amorphous In-Ga-Zn-O (In:Ga:Zn = 1:4:1), O atom (bonded to 1 In and 2 Ga; 3.42 Å from the defect) at interstitial H (charge -1; as a hydroxyl; nearest metals Zn at 2.4 Å, Ga at 2.4 Å, Ga at 2.4 Å, Ga at 2.5 Å and Ga at 2.7 Å) by r²SCAN (remark: not checked against measurements; a learned potential made the glass; metals trap two of the electrons, and in HSE06 such forms are almost never as stable as charge +1; includes a lasting rearrangement of the glass; without the cell's charged background, about 0.2 eV higher per unit of positive charge; with the core hole its sign may differ) → ΔEB(O 1s, initial state) with respect to the pristine-film O average -0.06 eV, initial-state O 1s core-level shift (CLS) from the same atom's binding energy in the pristine structure -0.08 eV